First-principles data

compound	symmetry	case	theory	remark	result
Fe<sub>2</sub>PtPdNi<sub>4</sub>	P4/mmm, No. 123	-	DFT-LDA	-	magnetization M 1.14 μB/atom
WAlInO₆	P3̄1c	(112̄0) biaxial strain, ε = +1.2%	GGA-PBEsol	-	CBM effective mass 0.90 m_0
Zn<sub>3</sub>STe<sub>2</sub>	C222, No. 21	(001) in-plane biaxial strain of -1.5%	PBEsol+D3(BJ)	-	calculated minimum direct band gap 0.286 eV
In<sub>2</sub>Al<sub>3</sub>AsP<sub>4</sub>	R3m, No. 160	(0001) in-plane biaxial strain of -0.8%	r²SCAN	-	hole eff. mass (directional harmonic avg.) 0.298 m_0; total energy per atom referenced to zero strain 1.557 meV per atom; ⟨σ<sub>∥</sub>⟩ (tension positive) -1.371 GPa
CaAg<sub>2</sub>S<sub>2</sub>	P-3m1, No. 164	at 5 GPa	evGW@r2SCAN	-	calculated minimum direct band gap 2.217 eV; median optical excitation energy 6.825 eV
Ti<sub>2</sub>Pd<sub>3</sub>Au<sub>4</sub>	C2/m, No. 12	cell parameters taken from Hf<sub>2</sub>Pd<sub>3</sub>Au<sub>4</sub>	HISS+SOC	-	calculated energy band gap 0.00 eV
SrTiF<sub>6</sub>	R-3m, No. 166	-	r²SCAN	-	calculated minimum direct band gap 5.032 eV
SnSi7C2Ge6	R3m	-1.6% biaxial strain in the (0001) plane	r²SCAN	-	total energy per atom referenced to zero strain 7.168 meV per atom; ⟨σ<sub>∥</sub>⟩ (tension positive) -3.721 GPa
B2 VRu	-	-	GGA-PBEsol	-	compression modulus 277 GPa
Ta<sub>6</sub>W<sub>5</sub>Nb	Immm, No. 71	(001) in-plane biaxial strain of -0.5%	PET-OMAD-S (machine-learned potential)	-	total energy per atom referenced to zero strain 0.585 meV per atom; ⟨σ<sub>∥</sub>⟩ (tension positive) -1.151 GPa
RbUF6	R-3	-	LDA+U	doubtful	lowest optical phonon frequency at Γ (imaginary shown as negative) 85.55 cm^-1
VMo<sub>3</sub>S<sub>7</sub>Se	P3m1, No. 156	-	SOGGA	doubtful: it includes the strain energy of another functional's geometry	ΔE<sub>f</sub> -0.94 eV per atom